When YCuSb₂(100) (P4/nmm, tetragonal) (10.6 Å thick layer) is calculated with DFT (PBEsol), the average DOS within approximately ±0.2 eV of the Fermi level is 0.332 states/eV per atom.